Simulation summary

## SiO2(amorphous)/HfO2(largely crystalline) with a layer of 75% Lu–25% W mixed oxide
r²SCAN results
remark: a learned potential made the glass
threshold-voltage change (ΔV_TH): -0.104 V
added thickness: 2.900 angstrom
energy per cation relative to the crystalline oxide: 0.099 eV

## SiO2(amorphous)/HfO2(largely crystalline) with a layer of 50% Ra–50% Th mixed oxide
r²SCAN results
remark: a learned potential made the glass
threshold-voltage change (ΔV_TH): -0.759 V
added thickness: 3.520 angstrom
energy per cation relative to the crystalline oxide: -0.339 eV

## amorphous SiO2/largely crystalline HfO2 with an oxide layer of 75% Rb and 25% Ti
r²SCAN results
remark: a learned potential made the glass
threshold-voltage change (ΔV_TH): -1.564 V
added thickness: 2.786 angstrom
energy per cation relative to the crystalline oxide: -1.530 eV

## amorphous SiO2/largely crystalline HfO2 with a layer of Nb oxide
r²SCAN results
remark: a learned potential made the glass
threshold-voltage change (ΔV_TH): -0.194 V
added thickness: 3.385 angstrom
energy per cation relative to the crystalline oxide: -0.007 eV

## SiO2(amorphous)/HfO2(largely crystalline) with a layer of 50% Cs–50% Gd mixed oxide
r²SCAN results
remark: a learned potential made the glass
threshold-voltage change (ΔV_TH): -1.103 V
added thickness: 3.329 angstrom
energy per cation relative to the crystalline oxide: -0.999 eV

## amorphous SiO2/largely crystalline HfO2 with an oxide layer of 75% La and 25% Hg
r²SCAN results
remark: a learned potential made the glass
threshold-voltage change (ΔV_TH): -0.756 V
added thickness: 2.830 angstrom
energy per cation relative to the crystalline oxide: -0.384 eV

## amorphous SiO2/largely crystalline HfO2 with an oxide layer of Sm (dose 3.6×10¹⁴ cations/cm²)
r²SCAN results
remark: a learned potential made the glass; this method failed its lab check
threshold-voltage change (ΔV_TH): -0.344 V
added thickness: 1.385 angstrom
energy per cation relative to the crystalline oxide: -0.278 eV

## SiO2(amorphous)/HfO2(largely crystalline) with a layer of 75% Sn–25% Ca mixed oxide
r²SCAN results
remark: a learned potential made the glass
threshold-voltage change (ΔV_TH): -0.205 V
added thickness: 2.575 angstrom
energy per cation relative to the crystalline oxide: 0.372 eV

## SiO2(amorphous)/HfO2(largely crystalline) with a layer of 50% Nd–50% Sc mixed oxide
r²SCAN results
remark: a learned potential made the glass
threshold-voltage change (ΔV_TH): -0.433 V
added thickness: 2.394 angstrom
energy per cation relative to the crystalline oxide: -0.120 eV

## SiO2(amorphous)/HfO2(largely crystalline) with a layer of 50% Lu–50% Pa mixed oxide
r²SCAN results
remark: a learned potential made the glass
threshold-voltage change (ΔV_TH): 0.011 V
added thickness: 2.860 angstrom
energy per cation relative to the crystalline oxide: 0.152 eV

## SiO2(amorphous)/HfO2(largely crystalline) with a layer of 75% Dy–25% Na mixed oxide
r²SCAN results
remark: a learned potential made the glass
threshold-voltage change (ΔV_TH): -0.840 V
added thickness: 2.263 angstrom
energy per cation relative to the crystalline oxide: -0.407 eV

## SiO2(amorphous)/HfO2(largely crystalline) with a layer of 50% Ca–50% U mixed oxide
r²SCAN results
remark: a learned potential made the glass
threshold-voltage change (ΔV_TH): -0.321 V
added thickness: 3.023 angstrom
energy per cation relative to the crystalline oxide: -0.268 eV

## amorphous SiO2/largely crystalline HfO2 with an oxide layer of 75% Th and 25% Sr
r²SCAN results
remark: a learned potential made the glass
threshold-voltage change (ΔV_TH): -0.555 V
added thickness: 3.034 angstrom
energy per cation relative to the crystalline oxide: 0.144 eV

## SiO2(amorphous)/HfO2(largely crystalline) with a layer of 75% Sm–25% P mixed oxide
r²SCAN results
remark: a learned potential made the glass
threshold-voltage change (ΔV_TH): -0.531 V
added thickness: 3.112 angstrom
energy per cation relative to the crystalline oxide: -0.477 eV

## SiO2(amorphous)/HfO2(largely crystalline) with a layer of 50% Be–50% Ga mixed oxide
r²SCAN results
remark: a learned potential made the glass
threshold-voltage change (ΔV_TH): 0.030 V
added thickness: 1.609 angstrom
energy per cation relative to the crystalline oxide: 0.483 eV

## SiO2(amorphous)/HfO2(largely crystalline) with a layer of 75% Nb–25% Be mixed oxide
r²SCAN results
remark: a learned potential made the glass
threshold-voltage change (ΔV_TH): -0.161 V
added thickness: 2.816 angstrom
energy per cation relative to the crystalline oxide: 0.169 eV